Simulation summary

trigonal Cd6 S2 Se1 Te3 in P3m1, no. 156, neutral tellurium-on-sulfur antisite (site 2 of 2), 36-atom cell, μi = μi(pure element) by PET-MAD-S 1.6 (machine-learned potential) → formation enthalpy 0.3 eV
monoclinic Br4 I2 K2 Te1 in C2/m, no. 12, (0 0 1) facet, 19.3-Å-thick slab by GAM → electron affinity (EA) 3.8 eV
cubic Cr4 Ta1 W1 in F4̄3m, no. 216 by PBEsol → mean density of states in a window of roughly ±0.4 eV centred on EF 1.247 states/eV per atom
tetragonal Ag1 Al4 Ca2 Ga3 in P4̄m2, no. 115, neutral calcium self-interstitial, 30-atom cell, μi = μi(pure element) by HSE06 (remark: doubtful: it includes the strain energy of another functional's geometry) → formation enthalpy 3.2 eV
tetragonal Pd1 Sn4 in P4/nbm, no. 125, (1 0 0) facet, 12.9-Å-thick slab by HISS (remark: doubtful: it includes the strain energy of another functional's geometry) → specific surface energy 0.7 J/m²
trigonal S8 Sn3 Ta1 in P3̄m1, no. 164 by r2SCAN+D3(BJ) → a 3.587 Å, c lattice constant 23.77 Å
tetragonal C2 La1 Rh1 in P4₁, no. 76, neutral missing rhodium atom, 32-atom cell, μi = μi(pure element) by r2SCAN → formation enthalpy 2.1 eV
monoclinic copper antimony disulfide in C2/c, no. 15, (0 0 1) facet, 10.6-Å-thick slab by PBEsol (remark: doubtful: the gap is so narrow that the bands may be crossed or inverted) → theoretical bandgap 0.1 eV; vs expt.: bulk CuSbS2 (Pnma): band gap 1.5 eV (approximate)
hexagonal N5 Nb4 V1 in P6̄m2, no. 187, neutral missing vanadium atom, 40 atoms per supercell by PBEsol+DMFT → largest paramagnetic-state d-shell local moment at long times 0.544 Bohr magnetons, largest equal-time local magnetic moment of any d shell 1.766 Bohr magnetons
Au6Ag5Ge in Immm, (001) surface, 18.3 Å film by SG4 → vacuum work function 4.5 eV
orthorhombic In1 Pd1 Sr1 in Pnma, no. 62, substitutional platinum on the palladium site, 1 in every 8 substituted by SOGGA11 (remark: doubtful: it includes the strain energy of another functional's geometry) → substitutional energy -0.3 eV
trigonal F2 Hf1 O6 P2 in P3̄m1, no. 164 by rVV10 (remark: without LO-TO splitting) → highest-frequency Γ mode without LO–TO splitting 1108 1/cm
cubic Mn1 Rh2 Sc1 in Fm3̄m, no. 225, (1 1 0) facet, 8.7-Å-thick slab by PBEsol → mean density of states in a window of roughly ±0.2 eV centred on EF 0.728 states/eV per atom, spin polarization near EF 9.91 %, maximum spin magnetic moment on a single atom 3.869 Bohr magnetons
tetragonal Fe1 Pt3 in P4/mmm, no. 123, substitutional nickel on the platinum site (site 2 of 2), 1 in every 24 substituted by r2SCAN → mean density of states in a window of roughly ±0.4 eV centred on EF 0.699 states/eV per atom, spin polarization near EF -1.38 %, maximum spin magnetic moment on a single atom 3.630 Bohr magnetons
monoclinic Al1 In5 P3 Sb3 in Cm, no. 8, substitutional tin on the antimony site (next to 4 In), 1 in every 9 substituted by SCAN+rVV10 (remark: doubtful: it includes the strain energy of another functional's geometry) → substitutional energy 0.7 eV
hexagonal Co1 In2 Zr6 in P6̄2m, no. 189, substitutional magnesium on the indium site, Mg doping level: 16.7% by LDA → mean density of states in a window of roughly ±0.4 eV centred on EF 1.171 states/eV per atom